Computed values

Calculations on the reaction Ru(CH3)Cp(CO)2(g) + 14 H2O(g) → Ru(s) + 8 CO2(g) + 18 H2(g) with RPBE//rev-vdW-DF2 (remark: this method missed its lab check, putting depositions too far uphill) yield an E_elec(products) − E_elec(reactants) of 4.91 eV, a ΔG at 200 °C with each gas at 1 bar of -3.59 eV, a ΔG at 300 °C with each gas at 1 bar of -4.72 eV and a ΔG at 400 °C with each gas at 1 bar of -5.88 eV.
With rev-vdW-DF2, we obtain for the reaction MoH2Cp2(g) → Mo(s) + 5 C2H2(g) + H2(g) (remark: this method missed its lab check, putting depositions too far uphill) an E_elec(products) − E_elec(reactants) of 10.73 eV, a ΔG at 200 °C with each gas at 1 bar of 6.29 eV, a ΔG at 300 °C with each gas at 1 bar of 5.46 eV and a ΔG at 400 °C with each gas at 1 bar of 4.63 eV.